compound; space group; method; ε_∞ (HSE06); experimental value
C2CuN2Tl; P4/mmm, #123; HSE06, on the structure from r2SCAN; 3.36; -
LiAl(CN2)2; C2/m; HSE06, on the structure from r2SCAN; 3.41; -
HT-CuCN; R3m; HSE06, on the structure from r2SCAN; 3.28; -
Li3BN2; C2/m; HSE06, on the structure from r2SCAN; 3.57; -
B2HgS4; I-4, #82; HSE06, on the structure from r2SCAN+rVV10; 6.60; -
Hf2LuO8Ta; Cmc2_1, #36; HSE06, on the structure from r2SCAN; 4.28; -
zinc-blende AlP; -; HSE06, on the structure from r2SCAN+rVV10; 7.21; electronic permittivity = 7.5 (sphalerite, derived from refractive index measurements)
BeP2Si; I-42d, #122; HSE06, on the structure from r2SCAN; 8.32; -
NaBeP; P4/nmm; HSE06, on the structure from r2SCAN+rVV10; 6.60; -
F6Li2MgSr; P1, #1; HSE06, on the structure from HSE06; 1.89; -
AlCFO3; P-62c, #190; HSE06, on the structure from HSE06; 2.10; -
ordered Na0.4Li0.6N3; C2/m, #12; HSE06, on the structure from r2SCAN; 2.56; -
BN2Sc; I-42d, #122; HSE06, on the structure from r2SCANh; 6.87; -